Computed values

According to r²SCAN, Y3Pt12Al (space group P4/mmm, #123) has a bulk modulus of 197 GPa.
At the r²SCAN level, Cu3Al2 (space group R-3m, #166) shows a bulk modulus of 142 GPa.
At the r²SCAN level, LaPdZn4 (space group Pmma, #51) shows a bulk modulus of 77 GPa.
At the r²SCAN level, MnFeRuAl (space group F-43m) shows a bulk modulus of 154 GPa.
At the r²SCAN level, GeIrO4 (space group Cmmm, #65) shows a bulk modulus of 267 GPa.
According to r2SCAN+rVV10, C22H23ClN2O3 (space group P1) has a bulk modulus of 12 GPa.
According to r²SCAN, LiZrIrSn (space group F-43m, #216) has a bulk modulus of 150 GPa.
At the r²SCAN level, BaZnIn (space group C2/m, #12) shows a bulk modulus of 23 GPa.